Computed values

Q: What does HSE06@PBE give for Be₄TeO₇ (#216)?
A: The theoretical band gap is 3.3 eV.

Task: estimate the MACE-MPA-0+D3(BJ) (machine-learned potential) result for AlGaInSb₃ (#8) (starting from monoclinic Cm structure 2).
Answer: formation energy -0.1 eV/atom